First-principles data

formula, space group, theory, remark, result
TaMoN(001) (P4/nmm) on top of TaSb2(001) (C2/m), -, r2SCAN+rVV10, -, work of separation 2.06 J/m²; shortest distance across 2.17 Å; contact potential -1.04 eV
La3BiO6, R-3, HSE, -, calculated least direct gap 3.97 eV
cubic perovskite BaPuO3, -, r²SCAN, -, calculated band gap 1.12 eV
Mg3Sn2O7, Cmc2_1, an estimate of the branch point (r2SCAN), -, height of the branch point above the valence-band top 3.63 eV
PdTe2(0001) (P-3m1) on top of MgO(100) (Fm-3m), -, r2SCAN+rVV10, -, shortest distance across 3.22 Å; interface dipole 0.650 eV
ZrNBr/GeS van der Waals heterostructure, -, r2SCAN+rVV10 with HSE06 band edges, this method failed a lab check: barrier for holes, hole barrier from the lower sheet into the upper 1.54 eV
PtS(100) (P4_2/mmc)/Sr2PdO3(001) (Immm) interface, -, r2SCAN+rVV10 with HSE06 band edges, -, valence offset (film less substrate) 0.472 eV; conduction offset (film less substrate) 0.00861 eV
P4/mmm MnPt(001) on F-43m CuBr(100), -, r2SCAN+rVV10, -, shortest distance across 2.55 Å; interface dipole -0.410 eV